## YMgNi [P-62m]
DFT-r2SCAN results
plasma energy: 3.20 eV
root-mean-square Fermi velocity: 2.88 ×10⁵ m/s
figure of merit ρ0λ: 15.8 ×10⁻¹⁶ Ω m²
lowest plasma frequency ωp: 2.60 eV
max. plasma freq.: 4.15 eV
ρλ along the most favorable axis: 9.47 ×10⁻¹⁶ Ω m²

## orthorhombic ScZr₂Ni₄Ge₂Si₂ [Immm]
DFT-r2SCAN results
color coordinate L*: 75
CIE a*: 0.00
CIELAB b* (+ yellow, − blue): -1
colour coordinate C* (CIELAB): 1

## tetragonal La₅Mg₄In₄ [I4/m]
DFT-r2SCAN results
remark: elastically unstable
single-crystal elastic constant C16: 9.5 GPa

## tetragonal Sr₂YAu₄Ga₃ [P4̄m2]
DFT-r2SCAN results
per-atom electron population of the occupied Y(4d) states: 2.2
occupied Y 4d band center relative to the Fermi level: -2.51 eV
per-atom electron population of the occupied Au(5d) states: 9.6
occupied Au 5d band center relative to the Fermi level: -5.08 eV
per-atom electron population of the occupied Ga(4s) states: 1.5
occupied Ga 4s band center relative to the Fermi level: -6.42 eV